First-principles data

IrPt (C2/m), slab: large / r²SCAN / H₂O adsorption energy (r2SCAN): -0.59 eV / NH₃ adsorption energy (r2SCAN): -1.32 eV / H₂O adsorption energy minus NH₃ adsorption energy with the r2SCAN meta-GGA functional: 0.73 eV
CaTi(BO3)2 (R-3) / r²SCAN / shear modulus G: 66 GPa / E-modulus: 169 GPa